Simulation summary

optPBE-vdW gives the (010) surface plane of intermetallic Sr4Cu2Al3 (C2/m, no. 12) (6.0 Å slab) an E_vac − EF of 2.83 eV.
r²SCAN gives the (001) surface plane of zirconium tantalum nitride Zr4TaN4 (I4/m, no. 87) (6.9 Å slab) an E_vac − EF of 3.01 eV.
HSE12s predicts that the (110) surface plane of intermetallic TaNb2Mo3 (Amm2, no. 38) (7.8 Å slab) has an E_vac − EF of 3.84 eV.
PBEsol predicts that the (001) surface plane of intermetallic VFe2Pd6 (Fmmm, no. 69) (11.5 Å slab) (remark: doubtful) has an E_vac − EF of 4.79 eV.
HISS predicts that the (100) surface plane of vanadium nitride V8N (P42/mnm, no. 136) (4.3 Å slab) has an E_vac − EF of 4.56 eV.
HSE06 predicts that the (110) surface plane of intermetallic YAuAgIn (F-43m, no. 216) (7.3 Å slab) has an E_vac − EF of 3.85 eV.
PBEsol predicts that the (110) surface plane of intermetallic Zr4TiZn (P4/mmm, no. 123) (8.7 Å slab) has an E_vac − EF of 3.95 eV.
PBEsol predicts that the (010) surface plane of intermetallic Ca2PdAu (P21/m, no. 11) (6.7 Å slab) has an E_vac − EF of 3.29 eV.
r²SCAN+rVV10 gives the (001) surface plane of gold oxide AuO (C2/c, no. 15) (10.2 Å slab) an E_vac − EF of 5.96 eV.
WC gives the (100) surface plane of strontium copper chromium arsenide SrCuCrAs2 (I-4m2, no. 119) (6.0 Å slab) an E_vac − EF of 3.35 eV.
SCAN+rVV10 gives a (0001)-oriented slab of intermetallic TiZn3 (thickness ≈ 8 Å, Pt substituted for the outermost Zn) an E_vac − EF of 5.00 eV.
r²SCAN predicts that the (0001) surface plane of Bi3Se3O (P63/m, no. 176) (9.0 Å slab) has an E_vac − EF of 4.13 eV.
r²SCAN+SOC predicts that the (100) surface plane of potassium sodium cadmium fluoride K2NaCdF6 (I4/m, no. 87) (12.0 Å slab) has an E_vac − EF of 8.04 eV.
PBEsol gives a (001)-oriented slab of intermetallic La3Ag2Al4 (around 8 Å in thickness, indices relative to the ordered structure's axes, outermost Al exchanged for In) an E_vac − EF of 3.51 eV.
PBEsol gives the (001) surface plane of intermetallic V7Mo2 (C2/m, no. 12) (8.5 Å slab) an E_vac − EF of 3.80 eV.
LDA gives the (110) surface of NbCu2Zn3 (P4/mmm) (4.0 Å film) an E_vac − EF of 4.24 eV.